As measured, BaO (Fm-3m) has a formation enthalpy of -553.5 kJ/mol (NaCl type, 298 K). According to HSE06, B1 BaO has a formation energy of -2.56 eV per atom.
According to r2SCAN, Cs$_{2}$LiF$_{3}$ (cesium lithium fluoride) (Cmcm) has a formation energy of -2.91 eV per atom.
At the PBEsol level, SrIr2As2 (I4/mmm) shows a formation energy of -0.60 eV per atom.
According to r2SCAN, RbZr3C2O2 (R-3m) has a formation energy of -1.89 eV per atom.
At the r2SCAN level, Tl2Ba2Si2O7 (R-3m) shows a formation energy of -2.46 eV per atom.
At the r2SCAN level, MgZnNBr (Pmma) shows a formation energy of -0.88 eV per atom.
According to r2SCAN, ZrRu$_{2}$C (zirconium ruthenium carbide) (R$\bar{3}$m) has a formation energy of 0.63 eV per atom.
At the r²SCAN+rVV10 level, AcSbTe3Se (P4mm) shows a formation energy of -0.97 eV per atom.